We ran r2SCAN+rVV10 on the silver zirconium telluride Ag2ZrTe3 in C2/m and found that its calculated lowest direct bandgap is 0.69 eV.